First-principles data

ZnScLa2 (P4mm, #99)
functional: HSE06
remark: doubtful: it relaxed to a cell whose proportions differ from the given one's by over 8%; without LO-TO splitting
ω_max(Γ): 182 1/cm

Pb6Se3S2 (C2/m, #12)
functional: HSE06
calculated E_gap: 0.00 eV

Sn2Mn2Ba (I4/mmm, #139), applied [100]–[001] shear of +0.75%
functional: r2SCAN
N(E) within ~0.2 eV of EF: 0.220 states/eV per atom
maximum local spin moment: 4.259 Bohr magnetons
total energy per atom referenced to zero strain: 0.128 meV per atom
tangential stress: 0.208 GPa

Sn2ZrS4Se2 (Cm, #8), -0.75% biaxial strain parallel to (010)
functional: r²SCAN+D3(BJ)
unit-cell edge length a: 13.55 Å
length of lattice vector b: 3.726 Å
unit cell dimension c: 8.890 Å
D_calc: 4.720 g/cm³
average nearest-neighbour interatomic distance: 2.571 Å
minimum first-shell distance around Se: 2.650 Å

PbS (P4/nmm)
functional: r²SCAN+rVV10
lowest zone-center optical phonon frequency (negative if imaginary): 57.64 1/cm

Na2PH (I4mm)
functional: PBEsol
remark: doubtful; without LO-TO splitting
ω_max(Γ): 2164 1/cm

La3GaO6 (Cmc21), at 12 GPa
functional: PBEsol0
calculated E_gap: 6.35 eV

AuNiCa (Imma, #74)
functional: PET-OMat-S (machine-learned potential)
incompressibility: 88 GPa

Mn2DySi2 (I4/mmm, #139)
functional: PBEsol+DMFT
largest paramagnetic-state d-shell local moment at long times: 1.790 Bohr magnetons
maximum equal-time d-shell moment: 2.524 Bohr magnetons

CdMgSe2 (P2_1/m, #11)
functional: r2SCAN
calculated E_gap: 1.45 eV

WSr2O5 (C2/c, #15)
functional: BLYP
remark: doubtful: it includes the strain energy of another functional's geometry
formation energy from the elements: -2.84 eV/atom

NS2O (P-1, #2)
functional: r²SCAN+D3(BJ)
formation energy from the elements: -0.16 eV/atom

Na2MgCdAs2 (P-4m2)
functional: PBEsol
lowest zone-center optical phonon frequency (negative if imaginary): 87.38 1/cm

Tl2ICl (Amm2, #38)
functional: rVV10
lowest zone-center optical phonon frequency (negative if imaginary): 12.30 1/cm

Y2AlSi3 (Imm2)
functional: PET-OMat-S (machine-learned potential)
lowest zone-center optical phonon frequency (negative if imaginary): 88.31 1/cm

AlGaInN3 (Cm, #8)
functional: PBEsol
remark: doubtful
static relative permittivity: 10.9

GeTe2 (P2_1/c, #14), at a pressure of 1.5 GPa
functional: r²SCAN+D3(BJ)
largest Ge–ligand distance in the first coordination shell: 2.618 Å
(V − V0)/V0: -8.263 %

Al4In3P7 (R3m, #160)
functional: PET-OMat-S (machine-learned potential)
remark: without LO-TO splitting
ω_max(Γ): 450 1/cm

Mg2SiO4 (I-42d, #122)
functional: MS-B86bl
remark: doubtful: it includes the strain energy of another functional's geometry
formation energy from the elements: -2.70 eV/atom
lab value: Mg2SiO4 (Pnma): formation enthalpy = -2174 kJ/mol (298 K)

V2CGe (R-3m, #166)
functional: r2SCAN
D_calc: 6.447 g/cm³
average nearest-neighbour interatomic distance: 2.186 Å
unit-cell edge length a: 2.965 Å
unit cell dimension c: 18.94 Å
avg. NN distance at the Ge site (12 neighbors): 2.836 Å
lab value: V2CGe (P63/mmc): density = 6.5 g/cm³

GaInTeS5 (P1, #1)
functional: r2SCAN
cell volume per atom: 27.9 A^3/atom

BiAgLi2Br6 (R3, #146), ε_biax = +3% in the (0001) plane, all other strains zero
functional: r2SCAN
static relative permittivity: 21.5

Sr4TeSe3 (P4/mmm, #123)
functional: HSE06
calculated E_gap: 2.75 eV

AlPd8 (I4/mmm, #139)
functional: PBEsol
formation energy from the elements: -0.31 eV/atom